Simulation summary

Task: estimate the r²SCAN result for the (0001) surface of Zr13Nb6C18O2 in R-3m.
Answer: surface energy 0.1 J/m²

Task: estimate the r²SCAN result for a Ga₃Ni₂Pd(001) slab in #65 (no spin).
Answer: surface energy 1.4 J/m²

Q: What does r²SCAN give for a GeSi₃(211) slab in #115?
A: The surface energy is 1.4 J/m².

Task: estimate the r²SCAN result for an Al₃FeMnSi(001) slab in #38 (remark: may be polar).
Answer: surface energy 1.8 J/m²

Task: estimate the r²SCAN result for an InO(100) slab in #139.
Answer: surface energy 0.8 J/m²

Task: estimate the r²SCAN result for a Nb₂O₃V(001) slab in #123.
Answer: surface energy 1.8 J/m²

Q: What does r²SCAN give for a CuGa₃Ir(112̄0) slab in #156?
A: The surface energy is 1.2 J/m².

Task: estimate the r²SCAN result for a CuNi₃Zn₄(100) slab in #123 (no spin).
Answer: surface energy 1.8 J/m²

Task: estimate the r²SCAN result for an As₂S₇Sr₁₀(111̄) slab in #14 (remark: may be polar).
Answer: surface energy 0.6 J/m²

Q: What does r2SCAN+rVV10 give for the (010) surface of AuSb16F47 in Cm?
A: The surface energy is 0.5 J/m².

Task: estimate the r2SCAN+rVV10 result for a Cd₁₂Hg₅PbS₁₂Se₆(131) slab in #8.
Answer: surface energy 0.4 J/m²

Q: What does r2SCAN+rVV10 give for an O₄Tl₂W(102̄) slab in #2?
A: The surface energy is 0.3 J/m².

Task: estimate the r2SCAN+rVV10 result for the (111) surface of TaTe2Cl6 in P-1.
Answer: surface energy 0.1 J/m²

Q: What does r2SCAN+rVV10 give for a CuGaSeTe(310) slab in #24?
A: The surface energy is 0.5 J/m².

Q: What does r2SCAN+rVV10 give for a Ge₂Os(101̄) slab in #12?
A: The surface energy is 1.5 J/m².

Q: What does r²SCAN give for the (001) surface of TaCoNi2 in I4/mmm?
A: The surface energy is 2.8 J/m².

Q: What does r²SCAN give for a CeHf₃O₈(112̄) slab in #2?
A: The surface energy is 1.1 J/m².

Task: estimate the r²SCAN result for a Ga₈Pt₃Tm₃(100) slab in #71.
Answer: surface energy 1.3 J/m²

Q: What does r²SCAN give for the (0001) surface of Li3Ti3Ta5Ir8Si8 in R3m (remark: may be polar)?
A: The surface energy is 1.9 J/m².

Q: What does r2SCAN+rVV10 give for an As₄BrC₁₂F₃₁N₁₂(101̄) slab in #1?
A: The surface energy is 0.1 J/m².

Task: estimate the r2SCAN+rVV10 result for an Al₅AsP₄(110) slab in #36.
Answer: surface energy 1.0 J/m²

Q: What does r²SCAN give for a MgPtSn(110) slab in #216?
A: The surface energy is 1.0 J/m².

Q: What does r²SCAN give for a HfRe(211) slab in #221?
A: The surface energy is 3.0 J/m².

Q: What does r²SCAN give for the (211) surface of CaAu5Al in I-4m2?
A: The surface energy is 0.9 J/m².

Q: What does r2SCAN+rVV10 give for the (211) surface of Ag2CdGeS4 in I-4?
A: The surface energy is 0.6 J/m².

Task: estimate the r²SCAN result for a Hf₂InNi₂Sb(001) slab in #122 (no spin).
Answer: surface energy 2.0 J/m²

Task: estimate the r²SCAN result for the (110) surface of Sr3Al2Ge3O12 in Ia-3d.
Answer: surface energy 1.1 J/m²

Q: What does r²SCAN give for a CuGa₂Mg(102) slab in #123?
A: The surface energy is 0.6 J/m².

Q: What does r2SCAN+U give for a Ge₂MoO₆(211̄) slab in #14?
A: The surface energy is 1.3 J/m².

Q: What does r2SCAN+rVV10 give for an AgCu₂NbTe₄(111) slab in #111 (remark: may be polar)?
A: The surface energy is 0.7 J/m².

Q: What does r²SCAN give for the (1-10) surface of Al5Cr2V5O18 in P-1?
A: The surface energy is 1.6 J/m².

Task: estimate the r2SCAN+rVV10 result for a C₄GeSi₃(100) slab in #31.
Answer: surface energy 3.0 J/m²